First-principles data

formula	symmetry	case	functional	remark	electron work function [eV]
rhombohedral Sc4RhPt2Zn	R-3m	(10-10) surface plane, film thickness 6.6 Å	HSE12s	-	3.36
W4Mo4Cr	Fmmm	(010) surface, 4.7 Å film	PBEsol	-	4.31
Hf2CuGe	P21/m	(110) surface, 9.0 Å film	HSEsol	-	4.90
Ag4Cu5	-	(001) thin film, t_film ≈ 12 Å, surface ∥ parent {531}_cubic, outermost Ag → Al	r2SCAN	-	4.37
Nb2Te3	P21/m	(010) surface, 7.2 Å film	HSE12s	doubtful: this k-mesh is coarse for a metal	5.07
Zr8NO2	-	(10-10) film, about 12 Å thick (on the ordered crystal's own axes), with Se for the outermost O	r2SCAN	-	3.34
rhombohedral Mn3Fe2Co2	R-3m	(0001) surface plane, film thickness 13.9 Å	PBEsol	-	4.98
Ge2Te3	R-3m	(11-20) surface, 6.1 Å film	WC	-	4.91
Zr3O	R-3c	(10-10) surface, 4.8 Å film	HSE06	-	3.14
triclinic CrAu8Ag2	P-1	(0 1 0) surface plane, film thickness 9.8 Å	HSE06	not the ground state	4.78
RhCoCuAl3	Amm2	(010) surface, 8.3 Å film	HSE06	-	4.81
TiCrCl6	-	two-dimensional crystal	LDA	-	5.15
tetragonal Nb5Mo4Co	P4/mmm	(1 1 0) surface plane, film thickness 6.8 Å	HSE06	-	4.75
Ta5Mo2	R-3m	(0001) surface, 13.0 Å film	LDA	-	3.96
Zr6Ga2Al	P-62m	(10-10) surface, 6.5 Å film	r2SCAN+SOC	-	3.58
tetragonal Sc5Pt4Zn	P4/mmm	(1 0 1) surface plane, film thickness 13.0 Å	PBEsol	-	3.95
MoVS4	-	neutral S vacancy (next to 2 Mo and 1 V) in a sheet, 36-atom cell	N12	-	5.62
Ti2TaCo3	Imma	(001) surface, 11.8 Å film	r2SCAN	-	4.42
tetragonal LaCo4B4	P4_2/n	(0 0 1) surface plane, film thickness 7.5 Å	WC	-	3.53
tetragonal Au2AgZn	P4/mmm	(1 1 0) surface plane, film thickness 6.3 Å	HSE06	-	4.43
HfTa2Nb2	R-3m	(10-11) surface, 11.7 Å film	PBEsol	-	3.81
hexagonal Ni5Al	P-62m	(10-10) surface plane, film thickness 7.4 Å	r2SCAN+rVV10	-	4.40
PtGaSi	-	(101) film, about 10 Å thick (on the ordered crystal's own axes)	r2SCAN	-	4.87
HfZrCoAs	-	(100) film, about 10 Å thick (on the ordered crystal's own axes), with Bi for the outermost As	HSEsol	-	4.12
SnAs (tin arsenide)	-	(110) thin film, thickness of about 12 Å, with substitution of the outermost Sn by Si	WC	-	4.82
orthorhombic BaPtNiAl5	Imm2	(0 1 0) surface plane, film thickness 14.4 Å	PBEsol	-	3.56
tetragonal SrMnPdAs2	I-4m2	(1 0 0) surface plane, film thickness 4.2 Å	HSEsol	doubtful: this k-mesh is coarse for a metal	4.83
rhombohedral SiTe (silicon monotelluride)	R-3m	two-dimensional crystal, N = 2 layers	rVV10	doubtful	4.01
rhombohedral Mo2AlC	R3m	(11-20) surface plane, film thickness 7.5 Å	r2SCAN	-	3.96
Sc3PdO	-	(100) thin film, about 9 Å thick, orientation given in the ordered crystal's axes, with indium in place of the outermost scandium	HSE06	-	3.91
CaY2Ru	-	(110) thin film, with a thickness of about 10 Å, orientation given in the ordered crystal's own axes	vdW-DF3-opt1	-	3.26
orthorhombic Mg3Pd3Ga2	Cmcm	(0 1 0) surface plane, film thickness 9.9 Å	r2SCAN	-	4.09